Simulation summary

Ti₄C₃N (space group No. 166) by DFT (r2SCAN) => bulk modulus 271 GPa
LiIn2AsTe2 (space group I-4m2) by r²SCAN+rVV10 => bulk modulus 36 GPa
AlScF₆ (space group No. 225) by DFT (r2SCAN) => bulk modulus 115 GPa
Al₈Cd₈MgNa₆P₁₆ (space group No. 1) by DFT (r2SCAN) => bulk modulus 51 GPa
La2MgTiO6 (space group P21/c) by DFT (r2SCAN) => bulk modulus 158 GPa
C15 W₂Hf (space group No. 227) by DFT (r2SCAN) => bulk modulus 231 GPa
In₃LiAs₂Te₂ (space group No. 115) by r²SCAN+rVV10 => bulk modulus 40 GPa
Tl₃InS₄O₁₆F₄ (space group No. 2) by r²SCAN+rVV10 => bulk modulus 40 GPa